r2SCAN predicts that the (01$\bar{1}$2) surface plane of calcium yttrium scandium sulfide Ca$_3$Y$_3$ScS$_8$ (space group R$\bar{3}$m) (terminated by CaYScS$_4$ over S and, on the other side, terminated by S over Ca$_2$Y$_2$S$_2$) has an average surface formation energy of 0.59 J/m^2 and an azimuthally averaged mean surface stress (tensile > 0) of 1.1 N/m. r2SCAN predicts that a zinc sulfate(110) slab (space group Cmcm) (terminated by a half-occupied layer of Zn over O) has a calculated E$_g$(surface) of 4.38 eV.